{"compound": "3C-SiC", "space_group": "F-43m", "system": "Ag on Si's site, 3C polytype, charge -1, spin 1, about C3v symmetry, nucleus: C with 4 Si at 1.87 to 1.90 Å, 2.92 Å from the atom with the most spin, mean of 6 alike", "method": "r²SCAN on HSE06 geometries", "remark": "in a test radical the isotropic part was over 25% off the all-electron value", "isotropic ¹³C hyperfine coupling constant [MHz]": 9.54, "anisotropic ¹³C HFC A_aniso (A∥ = A_iso + 2A_aniso) [MHz]": 2.01}
{"compound": "cubic diamond (C)", "system": "defect pair of S at a substitutional site and Mg at a substitutional site, charge +1, spin 1/2, about C3v symmetry, nucleus: C with 3 C at 1.47 to 1.59 Å and 1 Mg at 1.82 Å, with the most spin, mean of 3 alike", "method": "r²SCAN on HSE06 geometries", "remark": "in a test radical the isotropic part was over 25% off the all-electron value", "isotropic ¹³C hyperfine coupling constant [MHz]": 40.7, "anisotropic ¹³C HFC A_aniso (A∥ = A_iso + 2A_aniso) [MHz]": 22.3}